Calculated properties

LaBaBS$_4$ (C2/m) by r²SCAN (remark: doubtful) → hole effective mass (harmonic mean over directions) 1.041 m_e
PtSnS$_2$Se$_2$ (C2/m) by r²SCAN+D3(BJ) → hole effective mass (harmonic mean over directions) 0.409 m_e
LuGaAl2O6 (R3m) by GGA-PBEsol → hole effective mass (harmonic mean over directions) 0.923 m_e, Hill-averaged shear modulus G$_H$ 80.89 GPa, polycrystalline Young's modulus (Hill) 213.7 GPa, c$_{11}$ 293.5 GPa, c$_{12}$ 183.2 GPa
MgSiPSb (I2$_1$2$_1$2$_1$) by BEEF-vdW → hole effective mass (harmonic mean over directions) 0.286 m_e, Hill-averaged shear modulus G$_H$ 26.37 GPa, polycrystalline Young's modulus (Hill) 67.92 GPa, polycrystalline Poisson's ratio ν (Hill average) 0.288, polycrystalline longitudinal elastic wave velocity v$_l$ 5.166 km/s